| Crystal | Space group | System | Functional | Remark | Result |
|---|---|---|---|---|---|
| α-quartz silica | - | hafnium replacing silicon paired with a fluorine interstitial, net spin 1 μB at charge 0 and 0 μB at charge -1, in a metastable form at charge -1 | r²SCAN | such energies were too low in their lab check | E$_{em}$ for electron capture at q = 0 (vertical, if radiative) 3.55 eV; vertical photoionization energy for hole emission from charge state 0 3.06 eV |
| baddeleyite-type hafnium oxide | - | carbon replacing oxygen paired with silicon replacing hafnium, on the O site with 4 Hf neighbours at a mean 2.20 Å, net spin 0 μB at charge +2 and 1 μB at charge +1, in a metastable form at charge +2 | HISS | it has rearranged away from the named sites; one charge is never the lowest (negative U); such values missed their lab check | E$_{em}$ for electron capture at q = +2 (vertical, if radiative) 2.34 eV; Franck-Condon photoionization energy for electron release from charge +1 5.04 eV |
| beta-Si3N4 | P63/m | Hf on Si's site next to a vacancy of N, on the N site with 3 Si neighbours at a mean 1.73 Å, net spin 0 μB at charge -1 and 1 μB at charge -2, in a metastable form at charge -2 | DD-r2SCAN | such values missed their lab check | E$_{em}$ for electron capture at q = -1 (vertical, if radiative) 0.69 eV; Franck-Condon photoionization energy for electron release from charge -2 2.06 eV; vertical transition energy for radiative hole capture, initial charge state -2 4.89 eV; vertical photoionization energy for hole emission from charge state -1 6.26 eV |
| Si (silicon) | - | substitutional bismuth paired with a carbon interstitial, net spin 1 μB at charge 0 and 0 μB at charge -1 | HSE | such energies were too low in their lab check | E$_{em}$ for electron capture at q = 0 (vertical, if radiative) 0.25 eV; Franck-Condon photoionization energy for electron release from charge -1 0.45 eV; vertical transition energy for radiative hole capture, initial charge state -1 0.69 eV; vertical photoionization energy for hole emission from charge state 0 0.89 eV |
| monoclinic zirconia | P2$_1$/c | selenium replacing oxygen, on the O site with 3 Zr neighbours at a mean 2.09 Å, net spin 1 μB at charge +1 and 0 μB at charge 0 | HSE | it has rearranged away from the named sites; one charge is never the lowest (negative U); the host also self-traps holes; such energies were too low in their lab check | vertical transition energy for radiative hole capture, initial charge state 0 1.02 eV; vertical photoionization energy for hole emission from charge state +1 3.26 eV |
| theta-Al2O3 | C2/m | Hf on Al's site, on the Al site with 6 O neighbours at a mean 1.93 Å, net spin 0 μB at charge +1 and 1 μB at charge 0 | DD-r2SCAN | such values missed their lab check | E$_{em}$ for electron capture at q = +1 (vertical, if radiative) 0.44 eV; Franck-Condon photoionization energy for electron release from charge 0 3.51 eV; vertical transition energy for radiative hole capture, initial charge state 0 5.14 eV; vertical photoionization energy for hole emission from charge state +1 8.21 eV |
| anatase titanium dioxide | - | nitrogen replacing oxygen, net spin 1 μB at charge +2 and 0 μB at charge +1, in a metastable form at charge +2 | r²SCAN | one charge is never the lowest (negative U); the host also self-traps holes; such energies were too low in their lab check | vertical transition energy for radiative hole capture, initial charge state +1 0.46 eV |
| 4H-silicon carbide | - | aluminum replacing silicon paired with aluminum replacing silicon, on the hexagonal site of Si and the hexagonal site of Si, net spin 1 μB at charge -1 and 0 μB at charge -2 | HSE | the pair isn't bound at some charges; such energies were too low in their lab check | E$_{em}$ for electron capture at q = -1 (vertical, if radiative) 1.96 eV; Franck-Condon photoionization energy for electron release from charge -2 2.59 eV; vertical transition energy for radiative hole capture, initial charge state -2 0.55 eV; vertical photoionization energy for hole emission from charge state -1 1.18 eV |